Calculated properties

[r²SCAN] amorphous In-Ga oxide (In:Ga = 2:1), In atom (bonded to 6 O at 2.15 to 2.34 Å), defect-free, quenched sample 5 (remark: such values missed their lab check, which had only other elements; a learned potential made the glass; the sign means little, as η is near 1): quadrupole coupling constant C_Q of ¹¹⁵In = 149 MHz, quadrupolar asymmetry parameter ηQ = 0.92